Nb1 Rh4 Ti5 (P4/mmm) was studied in r2SCAN meta-GGA, where its colour CIELAB (L*) equals 75, its colour CIELAB (a*) equals 3, its colour CIELAB (b*) equals 1 and its colour CIELAB (C*) equals 3.